Simulation summary

RPBE run on single Bi atom adsorbed at the B step edge (triangular microfacet) of Ir(111) (remark: the same calculation in r2SCAN+rVV10 missed its lab check on barriers) finished: upper-terrace diffusion barrier (hopping) = 0.236 eV, energy barrier for hops parallel to the step, at its lower edge = 0.533 eV, E_a for step descent by hopping (initial state at the upper step edge) = 0.541 eV, Ehrlich–Schwoebel barrier for hopping (step-descent saddle energy minus terrace saddle energy) = 0.129 eV
RPBE//rev-vdW-DF2 run on the reaction SiH3CH3* → SiH2CH3* + H* on Si-terminated MnP-type RhSi(011) (axes b < a < c) precovered with 8.8 Cl per nm², 1.58 nm² cell finished: reverse activation barrier from the separately adsorbed products = 0.81 eV, E_a,app (from the gas-phase reactant) = 1.11 eV